Simulation summary

Crystal	Symmetry	System	Method	Result
Sc2O2(SeO3)	P21/c	electrons	HSE06+SOC	thermoelectric power at 300 K and a carrier density of 1e+21 cm⁻³ -56 uV/K
antiperovskite Dy3AlC	-	holes	HSE06	thermoelectric power at 300 K and a carrier density of 1e+18 cm⁻³ -32 uV/K; thermoelectric power at 300 K and a carrier density of 1e+19 cm⁻³ -30 uV/K; thermoelectric power at 300 K and a carrier density of 1e+20 cm⁻³ -7 uV/K; thermoelectric power at 300 K and a carrier density of 1e+21 cm⁻³ 40 uV/K